At the DFT (r2SCAN) level, Ga3PSb2 (space group P3m1, no. 156) (sheared by +4.5% between the [0001] and [11-20] axes) shows an average nearest-neighbor distance of 2.495 Å, a minimum first-shell distance around P of 2.361 Å and a maximum first-shell P–neighbour separation r_max of 2.530 Å.